Ge₇S₃SeTe₃ [R3m] / DFT (PBEsol) / calculated energy band gap 0.00 eV
Sr₂In₃GaO₈ [R3̄m] / r2SCAN+rVV10 / calculated energy band gap 2.28 eV
W₂SSe₂Te [P3m1], -0.8% isotropic strain within the (0001) plane / HSE06+D3 / calculated energy band gap 1.32 eV
Ca₂SOCl₂ [C2] / PBEsol+D3 / calculated energy band gap 1.94 eV
Ta₃Nb₄C₂N₅ [R3m], at 4 GPa / TASK / calculated energy band gap 0.00 eV
C₁₄H₂₄Ge₂ [C2/m] / PBEsol0 / calculated energy band gap 6.46 eV
CdTiSi₂O₇ [C2], in the CdZrSi₂O₇ lattice / DFT (PBEsol) / calculated energy band gap 2.63 eV
Sn₄S₆TeSe [Pm] / HSE06+D3(BJ) / calculated energy band gap 0.00 eV